Calculated properties

We ran optB88-vdW on CdHgAsCl in P3m1 and found that its density of states within about 0.2 eV of the Fermi level is 0.170 states/eV per atom and its mean Fermi velocity is 3.469 10⁵ m/s.
We ran PBE+D3(BJ) on SnMoS2Se2 in P3m1 (-0.8% biaxial strain in the (0001) plane) and found that its density of states within about 0.2 eV of the Fermi level is 0.263 states/eV per atom.
When SrAg₂Si₂ in I4/mmm is calculated with DFT-PBEsol, the density of states within about 0.2 eV of the Fermi level is 0.295 states/eV per atom.
When Ti₄CN₃ in Cmmm (+1% biaxial strain parallel to (001)) is calculated with DFT-PBEsol, the density of states within about 0.2 eV of the Fermi level is 0.357 states/eV per atom, the energy relative to the unstrained cell is 3.474 meV/atom and the mean in-plane stress, positive in tension is 5.982 GPa.